the transition state of the gas-phase protolysis SiH(CH3)3 + HBr → SiBr(CH3)3 + H2, singlet path by ωB97X-D3(BJ) → Si···H separation in the bond undergoing cleavage 1.79 angstrom, MBO(Si–H) for the breaking bond 0.32, H···Br separation in the bond undergoing cleavage 1.99 angstrom, MBO(H–Br) for the breaking bond 0.19, length of the forming Si–Br bond 2.82 angstrom, MBO(Si···Br) for the bond being formed 0.47
intermediate in the aqueous cleavage of the Si-H bond of Si(SiH3)3-H (a cluster model of silicon) by OH⁻, no further explicit waters, etchant at 1 mol/L, associative path; at this point: adduct by B3LYP-D4/C-PCM → Si(central)–H(leaving) bond length 1.487 angstrom, length of the new Si-O bond 1.750 angstrom, angle between the newly formed bond and the leaving-group bond 94 deg